Sr2HfS4 (Pbam), (100) surface, 7.3 Å film / DFT (PBEsol) / ionization energy: 4.7 eV
Bi2ZnF8 (C2/m, No. 12), (010) slab, 11.0 Å thin film / hybrid DFT (HSE06) / ionization energy: 8.5 eV
Sn2Ti2ZrS10, two-dimensional structure / r2SCAN+rVV10 / ionization energy: 6.8 eV
MgI2 (magnesium diiodide) (R-3m, No. 166), two-dimensional structure, number of layers: 2 / r2SCAN+D3(BJ) / ionization energy: 6.7 eV
KAg2VO4 (I-42m), (100) surface, 14.5 Å film / DFT (PBEsol) / ionization energy: 5.1 eV
H2MnOCl2 (Pnma, No. 62), (100) slab, 4.4 Å thin film / hybrid DFT (HSE06) / ionization energy: 6.8 eV
wolframite-type indium orthoniobate, (010) slab, 17.4 Å thin film / r2SCAN+SOC / ionization energy: 7.3 eV
ZnCaBaAs2 (Cmc21, No. 36), (110) slab, 16.7 Å thin film / TM / ionization energy: 2.9 eV